| Compound | Case | Method | Remark | Result |
|---|---|---|---|---|
| aqueous conversion of [Bi(NO3)(H2O)7]²⁺ (square antiprismatic, singlet, ligand bound by 1 O) to [Bi(NO3)(H2O)5]²⁺ (pentagonal bipyramidal, singlet, ligand bound by 2 O) | balanced by liquid water; ligand, in any protonation state: nitrate | PBE0-D3(BJ)/SMD//B3LYP-D4 with no outer waters | not checked against measurements | standard Gibbs energy change at 25 °C 5.6 kJ/mol |
| gas-phase reaction BH2(NCO) → BH2 + NCO | - | ωB97M(2)//PBE0-D3(BJ) | not checked against measurements | bond dissociation enthalpy at 298 K 578.5 kJ/mol |
| excess Au atom in non-crystalline Ta<sub>50</sub>C<sub>25</sub>N<sub>25</sub> | largest interstitial voids as initial sites, relaxed, arithmetic mean over sites | PBEsol on r2SCAN geometries | not checked against measurements; a learned potential made the glass | solution energy (against bulk Au) 1.14 eV |
| second transition state in the aqueous cleavage of the Hf-O bond of Hf(OH)3-OAl(OH)2(H2O) (a cluster model of doped or mixed HfO2) by HCl | 3 further explicit waters, etchant at 1 mol/L, its parts already together, a path on which the metal first binds the new group; at this point: Hf-O breaks | ωB97M-V/SMD//B3LYP-D4 | - | Hf-O Wiberg bond order (bond to the leaving group) 0.10; intrinsic atomic orbital charge on the central Hf 1.66 e; intrinsic atomic orbital charge on the leaving O -0.91 e |
| amorphous indium zinc oxide with an atomic In:Zn ratio of 1:3 | Zn atom (bonded to 4 O; to 3 O without the defect; 2.53 Å from the defect) at interstitial H (charge -1; as a hydroxyl; nearest metals Zn at 2.2 Å, In at 2.4 Å, Zn at 2.5 Å, In at 2.6 Å and Zn at 2.6 Å) | HSE06 on r2SCAN geometries | such values missed their lab check; a learned potential made the glass; it may ionize in a larger cell; metals trap two of the electrons, and in HSE06 such forms are almost never as stable as charge +1; includes a lasting rearrangement of the glass | quadrupole coupling C_Q of ⁶⁷Zn -25.9 MHz |
| amorphous Ga-Zn oxide (Ga:Zn = 5:1) | O atom (bonded to 3 Ga; 2.67 Å from the defect) at interstitial H (charge -1; as H on metal; nearest metals Ga at 1.6 Å, Ga at 2.4 Å, Ga at 2.9 Å, Ga at 3.0 Å and Zn at 3.1 Å) | LAK on r2SCAN geometries | such values missed their lab check; a learned potential made the glass; usually not the lowest form at this charge | quadrupole coupling C_Q of ¹⁷O 3.72 MHz |
| the reaction (CH3)3CNH* → (CH3)3CN* + H* on Si-terminated tetragonal MoSi2(112) | - | harmonic transition-state theory on rev-vdW-DF2 | this method missed its lab check on barriers | log10 of the forward rate constant in s⁻¹ (200 °C) -1.0; log10 of the forward rate constant in s⁻¹ (300 °C) 1.3; log10 of the forward rate constant in s⁻¹ (400 °C) 3.0; log10 of the backward rate constant in s⁻¹ (300 °C, per site at unit coverages) -0.7 |
| 3R-stacked bilayer MoSe<sub>2</sub> (AbA BcB) | strain: -1% biaxial, stacking order: bottom → top, anions: uppercase | HSE06 on r2SCAN+rVV10 geometries | not checked against measurements | splitting of the top two valence bands at K 48 meV; mean electrostatic potential at the upper layer's atoms minus the lower's -42.0 mV |
| gaseous WSCl4 | name: tetrachlorosulfidotungsten | ωB97M-V without VV10//ωB97X-D3(BJ) | not checked against measurements | mean static electronic polarizability 18.3 Å³ |
| Si(111)-H surface | reaction Ge2H6(g) + H* → GeH3* + GeH4(g) (exchange with a surface group; the molecule's Ge atom gives one of its own H atoms to the leaving group, and takes the surface's) at a surface Si atom, 1.15 nm² simulation cell | ωB97M-V//r2SCAN+rVV10 with a CCSD(T) cluster correction | not checked against measurements; the saddle covers only part of the step | activation barrier (from the adsorbed state) 1.66 eV; transition-state energy (relative to the separated reactants) 1.38 eV; reverse barrier (from the adsorbed products) 1.80 eV; overall barrier (largest rise from any state to a later one, desorption included) 1.66 eV |
| an isolated pair of neutral Hf and W atoms | lowest electronic state found, head-on collision, by centre-of-mass energy | scalar-relativistic LDA | not checked against measurements; lacks spin-orbit coupling, which matters here | distance of closest approach (at 1 eV) 1.711 Å; distance of closest approach (at 3 eV) 1.664 Å; distance of closest approach (at 10 eV) 1.550 Å; distance of closest approach (at 30 eV) 1.390 Å; distance of closest approach (at 100 eV) 1.175 Å |
| the gas-phase dissociative electron attachment e⁻ + TiCl3(NMe2) → TiCl3 + NMe2⁻ | - | B2GP-PLYP-D3(BJ)//ωB97X-D3(BJ) | not checked against measurements | thermochemical threshold energy at 0 K 2.92 eV |